DFT results

Task: estimate the DFT-HSE06 result for HgZn2Te2I2 (P-4m2) (carriers: both).
Answer: minimum vertical separation between the two lowest conduction bands near the CBM (HSE06) 1.5 eV, smallest HSE06 direct gap between the first and second conduction bands near the band edge (up to 5 eV) 1.50 eV, HSE06 hole effective mass along the lightest direction 0.43 m_e, largest principal hole effective mass (HSE06) 1.60 m_e, HSE06 hole DOS mass 0.53 m_e and assured hole DOS mass m_dh calculated with the HSE06 hybrid functional 0.53 m_e